When V_O–H complex near the a-Al₂O₃/a-InGaZnO₄ interface (a-Al₂O₃ side of interface 2, d = 5.1 Å) is calculated with HISS (remark: one site in one model; a metastable level in HSE06; the passivant doesn't stay bonded at the defect; the same calculation in HSE06 missed its lab check), the +2/+1 trap level above the valence band edge of amorphous InGaZnO₄ is 1.38 eV. We ran harmonic transition-state theory on rev-vdW-DF2 on the reaction Rh(acac)(CO)2* → Rh(acac)(CO)* + CO* on Rh(111) precovered with 23.5 B per nm² (1.57 nm² cell, acac: acetylacetonate) (remark: this method missed its lab check on clean surfaces' barriers; the surface itself rearranges; the layer has a lower arrangement that the search missed; the search may have missed a lower arrangement of the layer; only an estimate, as no saddle converged; may be too fast, as any rise to the separated fragments isn't counted) and found that its log10 of the forward rate coefficient in s⁻¹ at 200 °C is 2.5, its log10 of the forward rate coefficient in s⁻¹ at 300 °C is 4.5 and its log10 of the forward rate coefficient in s⁻¹ at 400 °C is 5.8. When the reaction [C2H5O]* + Mo(PhEt)2 → [C2H5O]Mo(PhEt)* + PhEt (Mo(PhEt)2 = bis(ethylbenzene)molybdenum) at a full inhibitor layer of ethanol (bound by EtOH → C2H5O* + ½ H2; 5.9 per nm²), less one molecule per cell, on bare Mo(110) (1.54 nm² cell, gas at 10 Pa) is calculated with transition-state theory on optB88-vdW//r2SCAN+rVV10 (remark: not checked against measurements; a structure isn't fully relaxed; from a constrained structure, not a true saddle; the reference layer relaxed to a lower form; the separated products may be too high; with estimated vibrations), the base-10 logarithm of the per-site net rate in s⁻¹ at 150 °C, assuming no competing reactions is -21.2, the base-10 logarithm of the per-site net rate in s⁻¹ at 250 °C, assuming no competing reactions is -17.6 and the base-10 logarithm of the per-site net rate in s⁻¹ at 350 °C, assuming no competing reactions is -15.1. We ran r2SCAN+rVV10 on a surface O atom (bonded to H, and to Ge of the adsorbate; accepting an H bond from O, donating an H bond to O; 0.6 Å above the adsorbate-free surface's top heavy atom) beside reacted GeH2 (turned into GeH3O (with OH from the slab, on Si)) on (101) face of alpha-cristobalite SiO₂ carrying 4.9 hydroxyls per square nanometre as single silanols (coverage 0.61 × 10¹⁴ cm⁻²) (remark: other products may be lower) and found that its d_O-H is 0.97 Å, its r(O_surf–Ge_ads) is 1.82 Å, its r(H···O) as hydrogen-bond donor is 1.91 Å and its hydrogen-bond distance to the H of the donor O–H group is 1.72 Å. We ran CCSD(T)//ωB97X-D3(BJ) on gaseous SbOF (name: fluorooxoantimony) (remark: not checked against measurements) and found that its VIE is 10.90 eV, its adiabatic ionization potential is 10.48 eV, its vertical electron affinity is 1.36 eV, its adiabatic electron affinity (EA_a) is 1.57 eV and its VDE of the anion is 1.62 eV. We ran HSE06-D3(BJ)//r2SCAN+rVV10 on the reaction Hf(OCH3)2* + 2 F* → Hf vacancy + HfF2(OCH3)2(g) at a top Hf atom (originally bonded to 6 F) on a-HfF₄ (cell area 1.39 nm²) (remark: not checked against measurements; one site of one small amorphous model) and found that its energy to desorb the etch product is 3.39 eV. We ran ωB97X-D3(BJ) on gaseous acnac⁻ (singlet, anion of: the neutral radical of the 4-methylamino-3-penten-2-onato ligand) and found that its length of the C–O bond is 1.255 Å. When gaseous ZnCl2 in the saturated vapor over solid ZnCl2 (framework structure, space group P21/c, 12 formula units per primitive cell) is calculated with rev-vdW-DF2 (remark: this method missed its lab check on differences between like compounds; melting and decomposition are ignored; this functional's sublimation energies depend on the pseudopotentials), the amount fraction at the temperature at which the equilibrium vapour pressure is 1 Torr is 1. When Sn on Si's site in beta-Si3N4 in P63/m (neutral, 1e20 defects/cm³, averaged over directions) is calculated with r2SCAN + T-matrix and Boltzmann transport (remark: this method missed its lab check; may not be converged in the phonon mesh; this method makes the pure crystal's conductivity far too high; a defect's relative effect may be much too large), the relative lowering of the 300 K lattice thermal conductivity is 66 %. When a freestanding (111) thin film (t = 1.24 nm) of TiSi₂ in #70 ([101̄] transport at 300 K, thickness of 20 atomic layers, both outermost layers Si, each 0.28 Å from the subsurface Si layer as cut, lattice parameters ordered a < b < c) is calculated with RPBE on rescaled r2SCAN geometries (remark: not checked against measurements; partly reconstructed from the ideal cut), the width-normalised ballistic conductance for a chemical potential shift of -0.2 eV is 7.08 G₀/nm, the width-normalised ballistic conductance for a chemical potential shift of -0.1 eV is 6.58 G₀/nm, the width-normalised ballistic conductance for a chemical potential shift of +0.1 eV is 5.92 G₀/nm and the width-normalised ballistic conductance for a chemical potential shift of +0.2 eV is 5.48 G₀/nm. We ran r2SCAN+rVV10//rev-vdW-DF2 on the reaction MoOBr* → MoO* + Br* on Si-terminated Mo3Si(110) (remark: the same calculation in rev-vdW-DF2 missed its lab check) and found that its activation barrier relative to the adsorbed reactant is 0.78 eV. We ran HSE06 ΔSCF on r2SCAN+rVV10 geometries on a Hf atom (in C6H17HfN2O; bonded to 2 N and O, and to 3 O of the surface) of the adsorbed product of the step O-Hf(NEtMe)3* + H2O → O-Hf(NEtMe)2(OH)* + HNEtMe (earlier: Hf(NEtMe)4 binds at O-H and loses NEtMe as HNEtMe) on hydroxylated monoclinic HfO2(001), with 7.6 bridging OH per nm² (coverage 0.95 per nm²) (remark: not checked against measurements; the product may have lower forms; less sure for a transition metal in a compound) and found that its ΔEB(Hf 4f7/2) relative to Hf with 4 N nearest neighbors in gas-phase Hf(NEtMe)4 is 0.70 eV. When the (10-12)[1-210] symmetric tilt grain boundary in AlB2-type TiB2 is calculated with GGA-PBEsol (remark: not checked against measurements), the work of separation into two free surfaces is 4.75 J m⁻². We ran rev-vdW-DF2 on atomic I adsorbed on Si-terminated CoSi2(111) precovered with 16.1 Si per nm² (A = 1.12 nm²) (remark: this method missed its lab check on clean surfaces) and found that its binding energy to the surface (negative if bound) is -2.55 eV and its E_ads − E_ads(clean surface), positive if weaker is -0.03 eV. When an isolated pair of neutral Ga and Ru atoms (lowest electronic state found, spin-unrestricted) is calculated with scalar-relativistic r2SCAN (remark: spin-contaminated, so the true ground state's may differ), the difference between the numbers of majority- and minority-spin electrons at 1.8 Å is 1 and the difference between the numbers of majority- and minority-spin electrons at 2 Å is 1. When an O atom (bonded to 3 In and 1 Zn; 3.77 Å from the defect) at an O vacancy holding one H (charge -1; as H on metal; the missing O was bonded to 4 In; nearest metals In at 1.9 Å, In at 2.1 Å, In at 2.3 Å, In at 2.6 Å and Zn at 3.1 Å) in amorphous ternary oxide containing indium and zinc in a mole ratio of 1 to 1 is calculated with HSE06 on r2SCAN geometries (remark: such values missed their lab check; a learned potential made the glass; it may ionize in a larger cell; metals trap two of the electrons, and in HSE06 such forms are almost never as stable as charge +1; the sign means little, as η is near 1), the ¹⁷O QCC (C_Q) is 2.09 MHz. When the reaction H* + H* → H2(g) (recombinative desorption) at two neighbouring top atoms (C-H and C-H) on H-covered diamond(111) (simulation cell of area 0.88 nm²) is calculated with HSE06-D3(BJ)//r2SCAN+rVV10 (remark: not checked against measurements; a structure isn't fully relaxed), the reaction energy (to the adsorbed products, before desorption) is 4.31 eV and the desorption energy of the gas-phase product is 0.08 eV. We ran transition-state theory on rev-vdW-DF2//r2SCAN+rVV10 on the reaction MoCp2H2 → MoH(C5H5)2* + H* (MoCp2H2 = bis(cyclopentadienyl)dihydridomolybdenum) at a full inhibitor layer of butanethiol (bound by BuSH → C4H9* + S* + ½ H2; 2.7 per nm²) on W (110), bare (1.48 nm² slab cell, gas phase at 10 Pa) (remark: not checked against measurements; a spectator ligand has slipped on or left its metal; an unconfirmed saddle; assumes that the H is carried off; the inhibitors move aside, over an unknown barrier; the top may be a constrained point on the way into the layer; with estimated vibrations) and found that its base-10 logarithm of the per-site net rate in s⁻¹ at 150 °C, assuming no competing reactions is -1.5, its base-10 logarithm of the per-site net rate in s⁻¹ at 250 °C, assuming no competing reactions is -1.4 and its base-10 logarithm of the per-site net rate in s⁻¹ at 350 °C, assuming no competing reactions is -1.3. We ran HSE on a vacancy of La next to a vacancy of O in rhombohedral LaAlO3 in R-3c (in its lowest form at each charge) (remark: rough, as the host's stress is far from linear; the supercell may bias an open shell's anisotropy; not checked against measurements) and found that its minimum principal component of the elastic dipole tensor for q = 0 (positive = expansive) is -3.9 eV, its middle principal value of the elastic dipole tensor Pij at q = 0 (positive = expands the crystal) is -0.2 eV and its largest principal value of the elastic dipole tensor in charge state 0 (positive for lattice expansion) is 1.8 eV. We ran rev-vdW-DF2 on the elementary step CH₃N(CH)CH₃* + O* → CH₃N(C)CH₃* + OH* on Ru(0001) and found that its transition-state C–H bond length for the bond being broken is 1.46 Å, its H-O separation at the saddle point for the nascent bond is 1.30 Å, its ν‡ (magnitude of the imaginary frequency, fixed slab) is 1598 1/cm, its net Bader charge on the adsorbate in the activated complex is -1.00 e and its zero-point vibrational energy correction to the forward reaction barrier is -0.16 eV. We ran optB86b-vdW on r2SCAN geometries on an Al-on-N substitution in Ti₂N in #136 (chemical potentials bounded by the elemental phases or spontaneous vacancy formation, competing compounds not considered) (remark: not checked against measurements) and found that its E_sol(Al), Ti-rich, μ_Al = E_bulk(Al) is 3.39 eV and its E_sol(Al), N-rich, μ_Al = E_bulk(Al) is 7.74 eV. When a pair of neutral Br and Au atoms in vacuum (most stable electronic state found, E = 0 for the dissociated atoms) is calculated with scalar-relativistic CCSD(T) (remark: not checked against measurements; less sure, as one determinant describes the pair poorly), the V(r = 0.6 Å) is 1732.2 eV and the V(r = 0.7 Å) is 995.3 eV. When the aqueous cleavage of the Si-O bond of Si(CH3)2(OSi(CH3)3)-OSi(CH3)3 by OH⁻ (explicit solvation by 3 further H2O, 1 mol dm⁻³ etchant, by an associative mechanism) is calculated with ωB97M-V/C-PCM//B3LYP-D4 (remark: this method missed its lab check; in ωB97M-V/SMD it lies below a neighboring minimum, so is no barrier from that side), the ΔG‡(TS1) vs. separated reactants (Si–O formation, 25 °C) is 82.7 kJ mol⁻¹. When MoSi₂ in #139 (C11b, uniaxial tension along [001] superimposed on a constant 4 GPa hydrostatic pressure, remaining stresses relaxed, stress and strain zeroed at the hydrostatic state) is calculated with r²SCAN (remark: not checked against measurements; approximate; only a few wavevectors were tested), the ideal strength (true stress, limited by phonon instability) is 34.3 GPa and the critical engineering tensile strain εc for the first lattice instability is 10.0 %.